Calculated properties

formula & system & functional & remark & result \\
\hline
alpha-quartz silica & defect pair of O-site F and Si-site As, charge 0, atom: O with 1 Si at 1.63 Å and 1 As at 1.79 Å, 1.7 Å from the defect & r2SCAN ΔSCF & such values missed their lab check & O 1s core-level binding energy shift from the defect-free crystal -0.77 eV; O 1s BE shift due to initial-state effects, relative to the perfect lattice -0.07 eV; final-state relaxation contribution to the O 1s BE shift from the perfect-lattice value -0.70 eV \\
amorphous Al2O3 on amorphous In3GaZn2O8 & O atom (bonded to 3 Al at 1.79 to 1.82 Å; 2.4 Å from the defect's centre; 5.0 Å into the amorphous Al2O3 from the interface) at an O vacancy (charge +2; 4.2 Å into the amorphous Al2O3 from the interface) in a stack & r2SCAN ΔSCF on HSE06 geometries & atoms' shifts narrowly missed their lab check; one small model of the interface; includes a wider rearrangement of the stack; includes this model's interface dipole & O 1s XPS peak shift toward higher binding energy from the average position inside the amorphous In$_{3}$GaZn$_{2}$O$_{8}$ before the defect is introduced 2.01 eV \\
a-Al$_{2}$O$_{3}$ on monolayer MoS$_{2}$ & O atom (bonded to 2 Al at 1.70 to 1.73 Å with an angle of 130°; 1.9 Å into the amorphous Al2O3 from the interface) in a stack & HSE06 ΔSCF on HSE06+D3(BJ) geometries & atoms' shifts narrowly missed their lab check; one small model of the interface & ΔBE(O 1s) vs. the amorphous Al$_{2}$O$_{3}$ interior mean -1.17 eV \\
a-In–Ga–Zn–O with cation ratio In:Ga:Zn = 2:2:1 & O atom (of a hydroxyl; neighbours Ga at 1.87 Å (which has 4 O), Ga at 2.05 Å (5 O); H at 0.997 Å; 1.0 Å from the defect) at interstitial H (charge +1; as a hydroxyl; nearest metals Ga at 2.2 Å, Ga at 2.5 Å, Ga at 2.7 Å, In at 2.8 Å and Ga at 3.3 Å) & HSE06 ΔSCF on r2SCAN geometries & a learned potential made the glass; without the cell's charged background, about 0.2 eV higher per unit of positive charge & O 1s XPS binding energy shift vs. the mean over O atoms in the defect-free film 1.31 eV \\
amorphous InGaZnO4 of low density (4.75 g/cm³) & O atom (of a hydroxyl; neighbours Zn at 2.03 Å (which has 4 O), Zn at 2.09 Å (4 O), In at 2.15 Å (5 O); H at 0.980 Å; 0.98 Å from the defect) at interstitial H (charge +1; as a hydroxyl; nearest metals Zn at 2.4 Å, In at 2.5 Å, Zn at 2.8 Å, Zn at 2.9 Å and Ga at 3.2 Å) & LAK ΔSCF on r2SCAN geometries & a learned potential made the glass; includes a lasting rearrangement of the glass; without the cell's charged background, about 0.2 eV higher per unit of positive charge & O 1s XPS binding energy shift vs. the mean over O atoms in the defect-free film 1.47 eV \\
amorphous Al2O3 on β-Ga2O3(-201) & O atom (bonded to 3 Al at 1.75 to 1.87 Å; 3.0 Å from the defect's centre; 3.4 Å into the amorphous Al2O3 from the interface) at an O vacancy (charge +2; 5.4 Å into the amorphous Al2O3 from the interface) in a stack & HSE06 ΔSCF & atoms' shifts narrowly missed their lab check; one small model of the interface; the glass has partly ordered; includes a wider rearrangement of the stack; atoms move off their sites & ΔE$_{B}$(O 1s) relative to the same atom in the defect-free system 1.06 eV \\
a-HfO$_{2}$/a-SiO$_{2}$ capacitor with TiN(001) top and bottom electrodes and an extra 1.7 O atoms per nm² & O atom (bonded to 2 Si at 1.60 to 1.63 Å with an angle of 148°; 4.4 Å into the amorphous SiO2 from the electrode's outer plane) in a stack & PBEsol ΔSCF on r2SCAN geometries & atoms' shifts narrowly missed their lab check; one small model of the interface; the shift's zero is unsure by a few tenths of an eV; includes this model's interface dipole & O 1s CLS vs. mean BE in a-HfO$_{2}$ at 3–5.5 Å from the metal 1.78 eV; initial-state O 1s CLS relative to the average line 3 to 5.5 Å into the amorphous HfO$_{2}$ from the metal 0.21 eV; screening contribution to the O 1s binding energy shift relative to the average at 3–5.5 Å from the metal in amorphous HfO$_{2}$ 1.57 eV \\
SiO$_{2}$/Al$_{0.25}$Ga$_{0.75}$N structure with polar interfaces & O atom (bonded to 1 Si at 1.64 Å and 2 Ga at 1.96 to 2.25 Å; 0.7 Å into the amorphous SiO2 from the interface at the metal face (0001) of Al0.25Ga0.75N) in a stack & PBEsol ΔSCF on HSE06 geometries & atoms' shifts narrowly missed their lab check; one small model of the interface & ΔBE(O 1s) vs. the amorphous SiO$_{2}$ interior mean -0.82 eV; initial-state O 1s core-level shift with respect to the average line position inside the a-SiO$_{2}$ 0.41 eV; O 1s final-state shift vs. the mean BE inside the a-SiO$_{2}$ layer -1.23 eV \\